DFT results

formula; symmetry; method; result
Sr₂ZnBiAs; Cmc2₁; r2SCAN+rVV10; "mean vibrational wavenumber of the Sr sublattice 104 1/cm; mean vibrational wavenumber of the Zn sublattice 135 1/cm; mean vibrational wavenumber of the Bi sublattice 75 1/cm; mean vibrational wavenumber of the As sublattice 137 1/cm"
Ca4As2S; I-42d; r²SCAN; "mean vibrational wavenumber of the Ca sublattice 170 1/cm; mean vibrational wavenumber of the As sublattice 140 1/cm; mean vibrational wavenumber of the S sublattice 173 1/cm"
quadruple perovskite DyCu3Fe4O12; Im-3; r2SCAN+U; "mean vibrational wavenumber of the Dy sublattice 90 1/cm; mean vibrational wavenumber of the Cu sublattice 270 1/cm; mean vibrational wavenumber of the Fe sublattice 254 1/cm; mean vibrational wavenumber of the O sublattice 443 1/cm"
B2 rubidium chloride; -; r2SCAN+rVV10; "mean vibrational wavenumber of the Rb sublattice 76 1/cm; mean vibrational wavenumber of the Cl sublattice 125 1/cm"
chalcopyrite In₀.₅Al₀.₅As; -; r2SCAN+rVV10; "mean vibrational wavenumber of the In sublattice 123 1/cm; mean vibrational wavenumber of the Al sublattice 300 1/cm; mean vibrational wavenumber of the As sublattice 176 1/cm"
RbSb2; C2/m; r2SCAN+rVV10; "mean vibrational wavenumber of the Rb sublattice 63 1/cm; mean vibrational wavenumber of the Sb sublattice 101 1/cm"
In₃Te₄; R-3m; r2SCAN+rVV10; "mean vibrational wavenumber of the In sublattice 93 1/cm; mean vibrational wavenumber of the Te sublattice 92 1/cm"
Y2CrSbO7; Imma; r2SCAN+U; "mean vibrational wavenumber of the Y sublattice 172 1/cm; mean vibrational wavenumber of the Cr sublattice 311 1/cm; mean vibrational wavenumber of the Sb sublattice 254 1/cm; mean vibrational wavenumber of the O sublattice 454 1/cm"
Sr₂VO₄Cl; Pbcm; r²SCAN; "mean vibrational wavenumber of the Sr sublattice 131 1/cm; mean vibrational wavenumber of the V sublattice 430 1/cm; mean vibrational wavenumber of the O sublattice 423 1/cm; mean vibrational wavenumber of the Cl sublattice 139 1/cm"
K3Fe2Se4; Pnma; r2SCAN+rVV10; "mean vibrational wavenumber of the K sublattice 113 1/cm; mean vibrational wavenumber of the Fe sublattice 190 1/cm; mean vibrational wavenumber of the Se sublattice 126 1/cm"
K₂MnSe₂; Ibam; r2SCAN+rVV10; "mean vibrational wavenumber of the K sublattice 112 1/cm; mean vibrational wavenumber of the Mn sublattice 170 1/cm; mean vibrational wavenumber of the Se sublattice 118 1/cm"
half-Heusler ZrRuTe; -; r²SCAN; "mean vibrational wavenumber of the Zr sublattice 181 1/cm; mean vibrational wavenumber of the Ru sublattice 174 1/cm; mean vibrational wavenumber of the Te sublattice 149 1/cm"
Bi₁₀Te₃; R-3m; r2SCAN+rVV10; "mean vibrational wavenumber of the Bi sublattice 72 1/cm; mean vibrational wavenumber of the Te sublattice 87 1/cm"
BaCaPb; Pnma; r²SCAN; "mean vibrational wavenumber of the Ba sublattice 66 1/cm; mean vibrational wavenumber of the Ca sublattice 145 1/cm; mean vibrational wavenumber of the Pb sublattice 62 1/cm"
ZnPd₂PtO₆; Cmmm; r²SCAN; "phonon band center 381 1/cm; Debye temperature θ_D from the average phonon frequency 731 K; maximum phonon gap 0 1/cm; zero-point vibrational energy (ZPVE) 70.9 meV atom⁻¹; c_V(298 K) 0.324 J/(g K)"
BiIn2Se4; Imma; r2SCAN+rVV10; "mean vibrational wavenumber of the Bi sublattice 70 1/cm; mean vibrational wavenumber of the In sublattice 97 1/cm; mean vibrational wavenumber of the Se sublattice 116 1/cm"
Y₂OS₂; P2₁/c; r²SCAN; "mean vibrational wavenumber of the Y sublattice 164 1/cm; mean vibrational wavenumber of the O sublattice 409 1/cm; mean vibrational wavenumber of the S sublattice 231 1/cm"
SrNi₂Ge₂; I4/mmm; r²SCAN; "mean vibrational wavenumber of the Sr sublattice 122 1/cm; mean vibrational wavenumber of the Ni sublattice 160 1/cm; mean vibrational wavenumber of the Ge sublattice 160 1/cm"
Ba₂Zn₂Bi₂O; P6₃/mmc; r2SCAN+rVV10; "mean vibrational wavenumber of the Ba sublattice 88 1/cm; mean vibrational wavenumber of the Zn sublattice 141 1/cm; mean vibrational wavenumber of the Bi sublattice 79 1/cm; mean vibrational wavenumber of the O sublattice 316 1/cm"
ZnMn(CO₃)₂; R-3; r2SCAN+U; "mean vibrational wavenumber of the Zn sublattice 165 1/cm; mean vibrational wavenumber of the Mn sublattice 184 1/cm; mean vibrational wavenumber of the C sublattice 1015 1/cm; mean vibrational wavenumber of the O sublattice 529 1/cm"
YPd₂Si₂; I4/mmm; r²SCAN; "mean vibrational wavenumber of the Y sublattice 130 1/cm; mean vibrational wavenumber of the Pd sublattice 129 1/cm; mean vibrational wavenumber of the Si sublattice 299 1/cm"
NiCo₅S₈; F-43m; r²SCAN; "mean vibrational wavenumber of the Ni sublattice 190 1/cm; mean vibrational wavenumber of the Co sublattice 231 1/cm; mean vibrational wavenumber of the S sublattice 295 1/cm"
Ti₂CN; R-3m; r²SCAN; "mean vibrational wavenumber of the Ti sublattice 280 1/cm; mean vibrational wavenumber of the C sublattice 616 1/cm; mean vibrational wavenumber of the N sublattice 515 1/cm"
ordered SnSe₀.₅S₀.₅; P2₁/m; r2SCAN+rVV10; "mean vibrational wavenumber of the Sn sublattice 92 1/cm; mean vibrational wavenumber of the Se sublattice 126 1/cm; mean vibrational wavenumber of the S sublattice 201 1/cm"